With r2SCAN, we obtain for HfPbGeSiO8 (space group P-1, #2) an average distance from Pb to its 6 nearest neighbors of 2.149 Å.
With PBE, we obtain for MgSnPb3Se3Te2 (space group Cm, #8) an average distance from Pb to its 6 nearest neighbors of 3.167 Å and an average distance from Sn to its 6 nearest neighbors of 3.154 Å.